With PBEsol, we obtain for a (0001) slab of VAlO$_{3}$ [R$\bar{3}$] (4.5-Å-thick slab) an average nearest-neighbour interatomic distance of 1.819 Å, a film thickness t from the outermost nuclear positions of 3.209 Å and a shortest nearest-neighbor distance of 1.800 Å.

With PBEsol, we obtain for the (001) surface of In [Cmce] (12.6 Å film) an average nearest-neighbour interatomic distance of 2.892 Å, a film thickness t from the outermost nuclear positions of 10.15 Å and a shortest nearest-neighbor distance of 2.873 Å.